First-principles data

Q: What does r2SCAN give for Mg8Cu2Au (No. 12)?
A: The interband ε2 (0.5 eV) is 101, the interband ε2 (0.75 eV) is 54, the interband ε2 (1 eV) is 34, the interband ε2 (1.25 eV) is 30, the interband ε2 (1.5 eV) is 32 and the interband ε2 (2 eV) is 15.

Q: What does r2SCAN give for full-Heusler Rh2MnSb (No. 225)?
A: The interband ε2 (0.5 eV) is 17, the interband ε2 (0.75 eV) is 8.1, the interband ε2 (1 eV) is 6.1, the interband ε2 (1.25 eV) is 7.5, the interband ε2 (1.5 eV) is 7.1 and the interband ε2 (2 eV) is 12.

Task: estimate the r2SCAN result for Mg2Rh5B3 (P4/mbm).
Answer: interband ε2 (3 eV) 13 and interband ε2 (5 eV) 7.6

Task: estimate the r2SCAN result for Ca5Ag3 (No. 193).
Answer: interband ε2 (0.5 eV) 77, interband ε2 (0.75 eV) 47, interband ε2 (1 eV) 39, interband ε2 (1.25 eV) 26, interband ε2 (1.5 eV) 14 and interband ε2 (2 eV) 5.4

Q: What does r2SCAN give for Ga4SnBi (No. 216)?
A: The interband ε2 (3 eV) is 6.4 and the interband ε2 (5 eV) is 1.4.

Q: What does r2SCAN give for Mg2IrAg (No. 123)?
A: The interband ε2 (0.5 eV) is 31, the interband ε2 (0.75 eV) is 20, the interband ε2 (1 eV) is 17, the interband ε2 (1.25 eV) is 19, the interband ε2 (1.5 eV) is 19 and the interband ε2 (2 eV) is 12.